crystal, space group, method, largest n3r [pm/V]
Mg3BeAl8O16, P63mc, r²SCAN, 0.59